{"formula": "clean TiN(100)", "case": "Cl atom (bonded to Si, and to Ti of the surface; one of 2 alike) of intact adsorbed SiMe2Cl2, areal coverage of 0.86 per square nanometer", "xc": "r²SCAN ΔSCF on r²SCAN+rVV10 geometries", "remark": "not checked against measurements; partly dissociated, with a bond stretched by over 18%; at best metastable, as a reacted form is lower", "core-level Cl 2p3/2 binding-energy shift (relative to Cl bonded to Si in gaseous SiMe2Cl2, after adding the adsorbate-free surface's work function) [eV]": -3.79, "initial-state part of the Cl 2p3/2 shift (relative to Cl bonded to Si in gaseous SiMe2Cl2, after adding the adsorbate-free surface's work function) [eV]": -1.41, "final-state (screening) part of the Cl 2p3/2 shift (relative to Cl bonded to Si in gaseous SiMe2Cl2, after adding the adsorbate-free surface's work function) [eV]": -2.38}